Calculated properties

orthorhombic barium scandium oxide (Ba$_2$Sc$_2$O$_5$) (Pbam), Pb at the Ba position ($\mathrm{Pb_{Ba}}$), 1 in 8; PET-OMat-S (machine-learned potential); energy of substitution 3.47 eV
trirutile Bi$_2$MgO$_6$, W at the Bi position ($\mathrm{W_{Bi}}$), 1 in 8; DFT (PBEsol); energy of substitution -5.44 eV
monoclinic AlAs$_5$Ga$_6$P$_2$ (Cm), Ge at the Ga position ($\mathrm{Ge_{Ga}}$) (site 6 of 6), 1 in 12; PET-OMAD-S (machine-learned potential); energy of substitution 0.73 eV
orthorhombic La-Ni compound La$_7$Ni$_{16}$ (Fmm2), Pt at the Ni position ($\mathrm{Pt_{Ni}}$) (6-fold site), 1 in 32; MACE-MPA-0 (machine-learned potential); energy of substitution -1.32 eV
Y2Pt9Sb (P4/mmm), Lu substituting for Y, 1 in 4; hybrid DFT (HSE06) (remark: doubtful: it includes the strain energy of another functional's geometry); energy of substitution -0.17 eV
hexagonal titanium selenide (Ti$_3$Se$_4$) (P6$_3$/m), Zr at the Ti position ($\mathrm{Zr_{Ti}}$), 1 in 12; DFT (r2SCAN); energy of substitution -0.31 eV
HfRu2FeC (P2/m), Nb substituting for Hf, 1 in 6; hybrid DFT (HSE06); energy of substitution 1.47 eV
SrTiSi2O7 (Cmcm), Sn substituting for Si, 1 in 8; DFT (r2SCAN) (remark: doubtful: the cell isn't fully relaxed); energy of substitution 5.58 eV
tetragonal tungsten manganese silicide (WMn$_2$Si) (P4/mmm), Ge at the Si position ($\mathrm{Ge_{Si}}$), 1 in 8; hybrid DFT (HSE06) (remark: doubtful: it includes the strain energy of another functional's geometry); energy of substitution 1.04 eV
monoclinic magnesium beryllium telluride (MgBe$_2$Te$_3$) (Cc), B at the Be position ($\mathrm{B_{Be}}$) (site 1 of 2), 1 in 12; hybrid DFT (HSE06); energy of substitution 3.74 eV
CsMg2Zn2As3 (P-4m2), Sr substituting for Cs, 1 in 4; DFT (PBEsol); energy of substitution 0.18 eV
SnPtGe (F-43m), Al substituting for Ge, 1 in 8; DFT (r2SCAN) (remark: doubtful); energy of substitution -1.16 eV
monoclinic Zr-Ni-Al compound ZrNi$_2$Al$_5$ (C2/m), Sc at the Zr position ($\mathrm{Sc_{Zr}}$), 1 in 4; OFR2 (remark: doubtful: it includes the strain energy of another functional's geometry); energy of substitution 0.42 eV
hexagonal scandium indium gallium nitride (Sc$_4$InGaN$_2$) (P$\bar{6}$m2), Se at the N position ($\mathrm{Se_{N}}$), 1 in 8; MS-B86bl; energy of substitution 2.00 eV
Sr3Au2 (R-3), In substituting for Au, 1 in 12; optB88-vdW (remark: doubtful: it includes the strain energy of another functional's geometry); energy of substitution 1.21 eV
monoclinic Br$_2$ClHK$_4$ (P2/m), O at the Cl position ($\mathrm{O_{Cl}}$), 1 in 4; hybrid DFT (HSE06) (remark: doubtful); energy of substitution 2.90 eV
tetragonal Ti-Nb-Mo compound TiNbMo$_2$ (P4/mmm), Ag at the Mo position ($\mathrm{Ag_{Mo}}$), 1 in 16; r2SCAN-L (remark: doubtful: it includes the strain energy of another functional's geometry); energy of substitution 0.48 eV
Heusler TiCo2Al (Fm-3m), Sc substituting for Ti, 1 in 8; r2SCAN+rVV10; energy of substitution 0.68 eV
c-boron nitride, Sn at the B position ($\mathrm{Sn_{B}}$), 1 in 27; hybrid DFT (HSE06) (remark: doubtful: it includes the strain energy of another functional's geometry); energy of substitution 14.05 eV
monoclinic Hg$_2$Se$_4$TeZn$_3$ (Cm), Al at the Hg position ($\mathrm{Al_{Hg}}$) (site 2 of 2), 1 in 6; hybrid DFT (HSE06) (remark: doubtful: it includes the strain energy of another functional's geometry); energy of substitution -0.75 eV
tetragonal Mn-Pd-In compound MnPd$_6$In (P4/mmm), Tl at the In position ($\mathrm{Tl_{In}}$), 1 in 4; hybrid DFT (HSE06); energy of substitution 0.96 eV
wolframite-type magnesium wolframate (P2/c), Se at the W position ($\mathrm{Se_{W}}$), 1 in 8; optB86b-vdW (remark: doubtful: it includes the strain energy of another functional's geometry); energy of substitution 7.15 eV
In3Cu2Co2Sb3 (P3m1), Ru substituting for Co (next to 1 Cu, 1 In and 6 Sb), 1 in 6; DFT (r2SCAN); energy of substitution -0.40 eV
trigonal ZnO (zinc monoxide) (P3m1), Al at the Zn position ($\mathrm{Al_{Zn}}$) (site 4 of 5), 1 in 15; DFT (r2SCAN); energy of substitution -2.71 eV
tetragonal scandium rhodium silicide (ScRh$_2$Si$_2$) (I4/mmm), Ag at the Rh position ($\mathrm{Ag_{Rh}}$), 1 in 10; DFT (r2SCAN); energy of substitution 2.62 eV
trigonal PtS$_3$Se$_5$Sn$_3$ (P3m1), Bi at the Pt position ($\mathrm{Bi_{Pt}}$), 1 in 4; DFT (r2SCAN) (remark: doubtful: it includes the strain energy of another functional's geometry); energy of substitution 1.10 eV
Y5Ge3C (P63/mcm), As substituting for Ge, 1 in 12; DFT (LDA) (remark: doubtful: it includes the strain energy of another functional's geometry); energy of substitution -1.30 eV
xifengite (Fe$_5$Si$_3$), Au at the Si position ($\mathrm{Au_{Si}}$), 1 in 12; DFT (LDA) (remark: doubtful: it includes the strain energy of another functional's geometry); energy of substitution 3.80 eV
W2As3 (C2/m), Zn substituting for W (8-fold site), 1 in 12; DFT (PBEsol); energy of substitution 1.49 eV
Ag2HgBr2I2 (C2), Zn substituting for Ag (site 1 of 2), 1 in 10; hybrid DFT (HSE06); energy of substitution 0.34 eV
tetragonal barium niobium oxide (Ba$_2$Nb$_5$O$_9$) (P4/mmm), K at the Ba position ($\mathrm{K_{Ba}}$), 1 in 4; PET-MAD-S 1.6 (machine-learned potential); energy of substitution 1.65 eV
Pt2Al3 (P-3m1), Pb substituting for Pt, 1 in 18; optB86b-vdW (remark: doubtful: it includes the strain energy of another functional's geometry); energy of substitution 4.58 eV